DFT results

1. Bi1 K1 Na11 Nb3 O16 [Cm], neutral vacant O site (Va_O), in the oxygen-rich limit: r2SCANh formation energy 2.13 eV
2. K4AgBiSe [Imma], neutral Ag vacancy, Ag-rich: r2SCAN+rVV10 formation energy 0.92 eV
3. Co2 Mn2 Ni1 Rh1 Sn2 [R3m], neutral vacant Co site (Va_Co), in the cobalt-rich limit: r²SCAN formation energy 0.15 eV
4. Lu1 Ni8 Pd10 Sc1 Ti4 [P4/mmm], neutral vacant Ti site (Va_Ti), in the titanium-rich limit: r²SCAN formation energy 4.09 eV
5. C35 Si37 [P3m1], neutral vacant Si site (Va_Si), in the silicon-rich limit: r²SCAN formation energy 0.96 eV
6. Ga4 Mn1 Ru3 [R3̄m], neutral vacant Mn site (Va_Mn), in the manganese-rich limit: r²SCAN formation energy 0.87 eV
7. layered perovskite Sr2RuO4 [I4/mmm], neutral O vacancy, O-rich: r²SCAN formation energy 3.72 eV
8. Ag2 Ir2 O7 [Fd3̄m], neutral vacant O site (Va_O), in the oxygen-rich limit: r²SCAN formation energy 0.89 eV
9. NaLiBe3O4 [C2/m], neutral O vacancy, O-rich: r²SCAN formation energy 7.11 eV
10. Au3 Cu1 Hf8 [P4/mmm], neutral vacant Cu site (Va_Cu), in the copper-rich limit: r²SCAN formation energy 1.34 eV
11. In1 N3 Y4 [P6₃/mmc], neutral vacant In site (Va_In), in the indium-rich limit: r²SCAN formation energy 2.25 eV
12. Cd18 N19 Zr36 [Amm2], neutral vacant N site (Va_N), in the nitrogen-rich limit: r²SCAN formation energy 1.92 eV
13. K3 Nd1 O8 V2 [P2₁/m], neutral vacant O site (Va_O), in the oxygen-rich limit: r²SCAN formation energy 5.16 eV
14. Gd2Ge2O7 [C2/m], neutral O vacancy, O-rich: HSE06 formation energy 3.75 eV
15. Y5NbWO12 [C2], neutral W vacancy, W-rich: r²SCAN formation energy 2.91 eV
16. N2 O1 Ti2 [P1], neutral vacant N site (Va_N), in the nitrogen-rich limit: r²SCAN formation energy 1.97 eV
17. As2 O6 Pb1 [P3̄1m], neutral vacant O site (Va_O), in the oxygen-rich limit: r²SCAN formation energy 3.92 eV
18. In1 N6 Re3 [P6₃22], neutral vacant Re site (Va_Re), in the rhenium-rich limit: r²SCAN formation energy 8.19 eV
19. As1 Cu2 O4 [I4₁/amd], neutral vacant O site (Va_O), in the oxygen-rich limit: r²SCAN formation energy 1.87 eV
20. Mg2As2O7 [P21/c], neutral O vacancy, O-rich: LDA formation energy 2.17 eV
21. Cu1 In2 P1 S2 [I4̄m2], neutral vacant Cu site (Va_Cu), in the copper-rich limit: r²SCAN formation energy 0.61 eV
22. Cl12 Cr2 In3 K1 V2 [C2], neutral vacant vanadium site (Va_V), in the vanadium-rich limit: r²SCAN formation energy 1.69 eV
23. Al4 As4 Te1 Zn1 [I4̄], neutral vacant Zn site (Va_Zn), in the zinc-rich limit: r²SCAN formation energy 3.50 eV
24. Co1 O4 Sc2 [Fd3̄m], neutral vacant O site (Va_O), in the oxygen-rich limit: r2SCAN+U+rVV10 formation energy 6.77 eV